{"formula": "(101̄0)-oriented hexagonal Ni₆Ge₂Si surface", "sg": "P6̄2m", "case": "16.7 Å film", "xc": "HSE06", "mean density of states in a window of roughly ±0.2 eV centred on EF [states/eV per atom]": 0.282}
{"formula": "Ag₃Al", "case": "(112̄0) thin film, about 9 Å thick, with Mg for the outermost Ag", "xc": "PBEsol", "remark": "doubtful", "mean density of states in a window of roughly ±0.2 eV centred on EF [states/eV per atom]": 0.225}
{"formula": "tetragonal Au₂PdSn", "sg": "I4̄m2", "xc": "r2SCAN", "mean density of states in a window of roughly ±0.2 eV centred on EF [states/eV per atom]": 0.414, "average band velocity magnitude at EF [10⁵ m/s]": 7.819}
{"formula": "orthorhombic NbSiC₂", "sg": "Pmn2₁", "xc": "rev-vdW-DF2", "mean density of states in a window of roughly ±0.2 eV centred on EF [states/eV per atom]": 0.480}